Within DFT-PBEsol, a Sc substitutional on Co (Sc(Co)) in B2 CoFe (dopant: Sc, 3.7%) is found to have a D(E) averaged from about 0.4 eV below to about 0.4 eV above EF of 0.833 states/eV per atom, a near-EF spin polarization of -61.86 %, a total spin moment ms of the cell of 117.4 μ_B and a maximum spin magnetic moment on a single atom of 2.780 μ_B.